Task: estimate the HSE06 result for a vacancy of Ge next to interstitial H in rutile GeO2 (space group P42/mnm) (remark: v_Ge–H_i can rearrange into a lower defect; shallow levels aren't counted).
Answer: lowest stable charge state -3 e